Calculated properties

defect stannite ZnGa2Se4 (space group I-42m) by DD-RSH-CAM with spin-orbit coupling → computed excess of the least direct gap over the band gap by DD-RSH-CAM 0.00 eV
Be1 Ga2 S4 (space group I-42m, #121) by DD-RSH-CAM with spin-orbit coupling → computed excess of the least direct gap over the band gap by DD-RSH-CAM 0.00 eV